DFT results

| formula | system | method | remark | ⁷¹Ga quadrupole coupling constant (C_Q) [MHz] | quadrupole asymmetry parameter η |
|---|---|---|---|---|---|
| a-InGaZnO4 at a low density of 5.53 g/cm³ | Ga atom (neighbours O at 1.82, 1.83 and 1.87 Å; H at 1.64 Å; nearest metal Ga at 3.11 Å; 1.64 Å from the defect) at an O vacancy holding two H (charge 0; as two H on metals; the missing O was bonded to 3 In and 1 Ga; nearest metals Ga at 1.9 Å, In at 2.3 Å, In at 2.4 Å, In at 2.8 Å and In at 3.6 Å) | LAK on r2SCAN geometries | such values missed their lab check; a learned potential made the glass; includes a lasting rearrangement of the glass | -13.3 | 0.16 |